[PET-OMAD-S (machine-learned potential)] Al₃Sc₂LaN₆ (P3m1): V/N = 11 Å^3/atom